DFT results

Q: What does DD-r2SCANH with spin-orbit coupling give for InSiAsO6 (P312, trigonal)?
A: The smallest vertical gap relative to the band gap Eg, both from DD-r2SCANH is 0.22 eV.

Task: estimate the r2SCAN result for a single oxygen impurity atom in ScZrC (P4/nmm, tetragonal).
Answer: ΔH_sol(O on C site) -6.11 eV, E_sol(O_C) at the solubility limit 0.73 eV and relaxation volume of O on the C site -2.1 Å^3

Task: estimate the r2SCAN result for Ni6BP2 (P-6).
Answer: calculated density 7.75 g/cm^3, energy above the convex hull of competing phases 45 meV/atom, cohesive energy of the solid 4.95 eV per atom and density of states at the Fermi energy 0.23 per eV per atom

Task: estimate the r2SCAN result for PaO(BO3) (P-1, triclinic).
Answer: magnetization M 0.0 Bohr magnetons per atom